Simulation summary

According to r²SCAN with semicore states, an O atom (bonded to 3 Ga and 1 Zn at 1.92 to 2.14 Å) in a-InGaZnO₄ at a low density of 5.53 g/cm³ (defect-free, quenched sample 7) (remark: such values missed their lab check; a learned potential made the glass) has a ¹⁷O quadrupole coupling C_Q (eQV_zz/h) of 4.29 MHz. According to HSE06-D3(BJ)//r²SCAN+rVV10, the reaction O-H* + SiH2Me2 → O-SiHMe2* + H2 (first ligand exchange) on amorphous SiO2 with 4.1 OH per nm² (1.45 nm² cell) (remark: one patch of a glass that a learned potential made) has a position of the reacted slab's lowest empty electronic state relative to E_vac after release of any product gas of -1.54 eV. At the RPBE//rev-vdW-DF2 level, the reaction Mo(CH3)Br3* → MoBr3* + CH3* on Mo(110) (remark: the path may rise further; only an estimate, as no saddle converged; a reactant or product has no intact minimum; further bonds break past the saddle) shows an activation energy from the adsorbed reactant of 0.10 eV. According to optB88-vdW//rev-vdW-DF2, CCC adsorbed on Ru(10-15) precovered with 14.8 O per nm² (1.35 nm² cell) (remark: the same calculation in rev-vdW-DF2 missed its lab check on clean surfaces; the layer rearranges into a higher form than its reference, and a lower one may exist; the search may have missed a lower arrangement of the layer) has a ΔEf [CH₄(g)/H₂(g) reference] of 7.42 eV and an E_ads − E_ads(clean surface), positive if weaker of 3.41 eV. At the r²SCAN+rVV10 level, the etch step CHF3(g) → CF2 (near the surface, with no covalent bond to it) + F (on 1 Hf) + H (on 1 O) (CHF3 breaking its C-F bond) on bare amorphous HfO2 (1.19 nm² cell) (remark: one patch of a glass that a learned potential made) shows a F-C separation at the saddle point (bond broken in the reaction) of 1.89 Å and a lower limit of the imaginary vibrational frequency at the transition state of 663 cm⁻¹.